tetragonal CuGaSe2 (110) on half-Heusler YNiSb (110) by r²SCAN+rVV10 -> work per unit area to separate the interface into two free surfaces 1.31 J m⁻², smallest cross-interface atomic separation 2.28 Å, interface dipole 1.20 eV
R-3 MnTiO3(01-12) on P63mc GaN(11-20) by r²SCAN+rVV10 -> work per unit area to separate the interface into two free surfaces 2.55 J m⁻², smallest cross-interface atomic separation 1.89 Å, interface dipole -0.481 eV
face-centered cubic Rh (100) on Co2Si-type Ni2Ge (001) by r²SCAN+rVV10 -> work per unit area to separate the interface into two free surfaces 4.08 J m⁻², smallest cross-interface atomic separation 2.27 Å, V_CPD 0.399 eV
hexagonal BN (0001) on rhombohedral SbI3 (0001) by r²SCAN+rVV10 -> work per unit area to separate the interface into two free surfaces 0.256 J m⁻², smallest cross-interface atomic separation 3.68 Å, interface dipole -0.165 eV
cubic YZn (110) on hexagonal GaN (11-20) by r²SCAN+rVV10 (remark: this method failed a lab check: work of separation) -> work per unit area to separate the interface into two free surfaces 2.29 J m⁻²
Ti2N (110)–Zr (0001) interface by r²SCAN+rVV10 -> reversible work per unit area to separate the interface into two free surfaces 3.62 J m⁻², metal–substrate work of adhesion W_a (not exceeding 2σ_metal) 3.62 J m⁻², wetting angle 31.1 °, interfacial distance 1.77 Å
cubic LiCl (100) on cubic CsF (110), lattice match 2 by r²SCAN+rVV10 -> work per unit area to separate the interface into two free surfaces 0.316 J m⁻², smallest cross-interface atomic separation 1.75 Å, interface dipole 0.857 eV
cubic MgAg (110) on cubic CdF2 (110), lattice match 2 by r²SCAN+rVV10 (remark: this method failed a lab check: work of separation) -> work per unit area to separate the interface into two free surfaces 1.77 J m⁻²
Fm-3m LiF(100) on R-3m CuAlO2(01-12) by r²SCAN+rVV10 -> work per unit area to separate the interface into two free surfaces 1.10 J m⁻², smallest cross-interface atomic separation 1.86 Å, interface dipole -2.16 eV
Fm-3m CaF2(111) on P-3m1 ZrS2(0001) by r²SCAN+rVV10 -> work per unit area to separate the interface into two free surfaces 0.290 J m⁻², smallest cross-interface atomic separation 3.24 Å, interface dipole 0.429 eV
Fm-3m Cu(110) on Pm-3m CsCl(110) by r²SCAN+rVV10 (remark: this method failed a lab check: work of separation) -> work per unit area to separate the interface into two free surfaces 0.460 J m⁻²
tetragonal Zr2Si (001) on cubic KBr (100) by r²SCAN+rVV10 (remark: this method failed a lab check: work of separation) -> work per unit area to separate the interface into two free surfaces 0.527 J m⁻²